DFT results

Q: What does rev-vdW-DF2 give for S at a subsurface interstitial site of Pd(100) (energetically most favourable site 2.15–4.3 Å into the slab, at 1.6 S atoms per square nanometre)?
A: The height of the sulfur atom over the uppermost atoms of the pristine surface is -3.67 Å, the nearest S–Pd separation is 2.18 Å and the net Bader charge of S is 0.03 e.

Task: estimate the rev-vdW-DF2 result for subsurface interstitial S under the Si-terminated C49-TiSi2(021) surface (axes a < c < b, 1.2 S atoms/nm², most stable site 2.37 to 4.73 Å deep) (remark: the real surface would probably be partly covered by its own adatoms; metastable, as a structure with a displaced host atom lies over 1 eV lower).
Answer: height of the sulfur atom over the uppermost atoms of the pristine surface -5.37 Å, nearest S–Si separation 2.08 Å, nearest S–Ti separation 2.25 Å and net Bader charge of S -1.40 e